elementary step MoF<sub>6</sub>* + SiH<sub>3</sub>* → MoF<sub>5</sub>* + SiH<sub>3</sub>F* on Si-terminated Mo<sub>5</sub>Si<sub>3</sub>(110) by harmonic transition-state theory on rev-vdW-DF2 (remark: this method missed its lab check on barriers; a lower path, on which other bonds change too, may exist; further bonds break past the saddle) => log₁₀(k<sub>1</sub>/s⁻¹), forward step, per site with θ = 1 for each adsorbed reactant, T = 200 °C -3.2, log₁₀(k<sub>1</sub>/s⁻¹), forward step, per site with θ = 1 for each adsorbed reactant, T = 300 °C -0.3, log₁₀(k<sub>1</sub>/s⁻¹), forward step, per site with θ = 1 for each adsorbed reactant, T = 400 °C 1.7, common logarithm of the rate constant of the back reaction in s⁻¹ per site, at 300 °C and unit coverages -10.1
F-terminated Si(110) (one F per surface Si atom), etch step (*Si)(*SiF)SiF2 + HCl(g) → (*Si)SiClF2 + *SiHF (HCl breaking the Si-Si chain bond; once the site has reacted with 1 F2), in-plane cell area of 1.25 nm² by RPBE//r2SCAN+rVV10 (remark: not checked against measurements) => pre-reaction adsorption energy (negative = favorable) 0.09 eV, energy of reaction (infinitely separated reactants to product) 0.53 eV
transition state for diffusion of O into the Si-terminated hexagonal MoSi2(10-11) surface, 5.6 atoms of O per nm² adsorbed (4 per cell), weakest-bound atom between its most favourable site at most 2.15 Å below the surface and its most favourable site 2.15–4.3 Å below, the others remaining on the surface by rev-vdW-DF2 => maximum host-atom displacement induced by all O atoms in the cell 1.15 Å, total strain energy of the substrate in the simulation cell, arising from all its O atoms 3.24 eV
orthorhombic (Pca2_1) Hf<sub>0.5</sub>Zr<sub>0.5</sub>O<sub>2</sub>(001) ferroelectric capacitor with Au(111) electrodes at zero bias, 8 cation planes thick, ordered alloy, fcc Au strained to fit the film, abrupt single-domain model, polarization counted from cubic fluorite, polarized from bottom to top, with one O moved from the film's outermost layer into the electrode at the bottom interface, one per 79 Å², neutral cell, planes counted from the interface that the polarization points away from by r2SCAN+rVV10 (remark: not checked against measurements; an electrode reconstructed) => layer-resolved density of states at E<sub>F</sub> for cation layer 1 0.012 per eV per cation, layer-resolved density of states at E<sub>F</sub> for cation layer 2 0.00084 per eV per cation, layer-resolved density of states at E<sub>F</sub> for cation layer 3 8e-05 per eV per cation, layer-resolved density of states at E<sub>F</sub> for cation layer 4 8.4e-06 per eV per cation, layer-resolved density of states at E<sub>F</sub> for cation layer 5 3.7e-05 per eV per cation, layer-resolved density of states at E<sub>F</sub> for cation layer 6 0.00038 per eV per cation
amorphous oxide with a metal composition of In:Ga:Zn = 5:1:3, random O atom, in the absence of defects by r2SCAN with a full core hole (remark: such values missed their lab check; a learned potential made the glass) => mean O K-edge centroid energy for 48 sites (528–548 eV window, 1 eV broadening, calibrated against the experimental ZnO peak) 538.43 eV, O K-edge absorption centroid (528–548 eV, 1 eV broadening, calibrated to the measured ZnO peak, minimum over 48 sites) 537.93 eV, O K-edge absorption centroid (528–548 eV, 1 eV broadening, calibrated to the measured ZnO peak, maximum over 48 sites) 538.90 eV, O K-edge NEXAFS centroid variability between sites (1 SD, n = 48) 0.24 eV, centroid of the O K-edge X-ray absorption spectrum from 528 to 548 eV, broadened by 1 eV, aligned to the experimental peak of ZnO and averaged over the 6 O sites coordinated by 2 In and 1 Ga 538.51 eV
α-Ga<sub>2</sub>O<sub>3</sub> (R-3c), C<sub>Ga</sub>, net charge +1, off-centre C in the optimised geometry by r2SCAN + T-matrix (remark: not checked against measurements; the defect's scattering is probably a little low; a charged defect's resonance can depend on the cell's size) => lowest phonon scattering resonance frequency (sharp or broad) from phase-shift analysis 5.0 THz
wurtzite ZnO with Y on 12.5% of the cation sites and compensating vacancies on 6.25% of the cation sites, stress-free, one quasi-random Zn39Y6O48 cell by LDA (remark: not checked against measurements) => cell length a 3.210 Å, cell parameter c 5.175 Å
OsSi (Pm-3m), free-standing 1.1 nm thick (111) film, 13 atomic layers, symmetric Si termination by RPBE on rescaled r2SCAN geometries => N(E<sub>F</sub>) 0.335 states/(eV atom)
amorphous oxide with a metal composition of In:Ga:Zn = 1:1:2, Ga atom (bonded to 4 O at 1.80 to 1.89 Å) (the 3rd highest in coupling of 3 such), non-defective cell, melt-quench realization 8 by r²SCAN (remark: such values missed their lab check; a learned potential made the glass) => NQCC C_Q for Ga-71 -19.1 MHz, quadrupolar asymmetry parameter η<sub>Q</sub> 0.29
(111) surface of BaF<sub>2</sub>, reaction Ba* + F* + SiCl4(g) → BaCl* + SiFCl3(g) at a top Ba atom (originally bonded to 7 F), cell area 1.48 nm² by rev-vdW-DF2//r2SCAN+rVV10 (remark: not checked against measurements) => energy change on ligand uptake -0.70 eV
Zn2SnO4 (P4122) with Ti on 3.12% of the Zn sites (7.7×10²⁰ cm⁻³), periodic array of neutral dopants, site beside 6 O, at the undoped r2SCAN lattice, no spin-orbit coupling by TASK on r2SCAN geometries (remark: not checked against measurements) => centroid of the lowest minority-spin Ti d-derived conduction-band level above the VBM 5.06 eV, onset of the lowest minority-spin Ti d-derived states in the conduction band above the VBM 4.85 eV, upper edge of the lowest minority-spin Ti d band in the conduction band, above the VBM 5.42 eV, lowest minority-spin CB Ti d level occupation 0.0 %, share on Ti of the lowest minority-spin Ti d level in the conduction band 65 %
the reaction Mo(N(CH3)2)4* → Mo(CH3NCH2)(N(CH3)2)3* + H* on Mo(110) precovered with 9.1 CO per nm², 1.75 nm² cell by rev-vdW-DF2 (remark: this method missed its lab check on clean surfaces' barriers; it binds differently on the clean surface) => ΔΔE_TS (covered − clean, each vs. gas phase) 1.10 eV